Simulation summary

According to HSE06 hybrid DFT, nickel oxide in R-3m (+1.5% uniaxial strain along [1-100], other dimensions held) has a largest spin moment on one atom of 1.671 μB. Measurements on unstrained NiO (NaCl type, rhombohedrally distorted, R-3m) find an ordered moment of 1.8 μB (for Ni).